Nb3Al (space group Pm-3n), free-standing 0.45 nm diameter [111] nanowire, 8 atoms per repeat, as Al2Nb6 | r2SCAN meta-GGA (remark: partly reconstructed from the ideal cut; magnetic here, unlike the bulk, perhaps spuriously; functionals differ widely on its moments; another spin state competes; another spin state is nearly tied, and may conduct very differently) | largest atomic magnetic moment 1.45 μB | lowest atomic magnetic moment (negative if opposed to the largest) -0.55 μB | net sum of the atomic magnetic moments (per 8-atom cell) 1.53 μB
AlN (space group P63mc), cleavage along a (10-10) plane doped with Mn at Al sites, wurtzite-type, 1 Mn per 4 planar primitive cells (1.62 at./nm²), electrically neutral cell, fracture through the 1.79 Å gap between atomic planes, Al and N in the outermost layer of each face | r2SCAN meta-GGA | largest atomic magnetic moment (at a rigid opening of 0.25 Å) 3.57 μB | largest atomic magnetic moment (at a rigid opening of 0.45 Å) 3.61 μB | largest atomic magnetic moment (at a rigid opening of 0.65 Å) 3.63 μB | largest atomic magnetic moment (at a rigid opening of 0.9 Å) 3.65 μB | largest atomic magnetic moment (at a rigid opening of 1.4 Å) 3.67 μB | largest atomic magnetic moment (at a rigid opening of 2.2 Å) 3.68 μB
Si2V (space group P6222), suspended 0.95 nm diameter [0001]-oriented nanowire, modeled as a periodic V12Si24 cell of 36 atoms | RPBE on rescaled r2SCAN geometries | largest atomic magnetic moment 2.04 μB | lowest atomic magnetic moment (negative if opposed to the largest) -1.36 μB | net sum of the atomic magnetic moments (per 36-atom cell) 2.14 μB
Rh (space group Fm-3m), cleavage along a (111) plane doped with Ta at Rh sites, Γ_Ta = 4.0 nm⁻² (1 per 4 primitive 2D cells), cell charge q = 0, cleaved between atomic planes spaced by 2.19 Å | r2SCAN meta-GGA (remark: r2SCAN probably overstates the clean faces' magnetism) | largest atomic magnetic moment (at a rigid opening of 1.4 Å) 0.44 μB | largest atomic magnetic moment (at a rigid opening of 2.2 Å) 0.53 μB | largest atomic magnetic moment (rigidly separated, far apart) 0.50 μB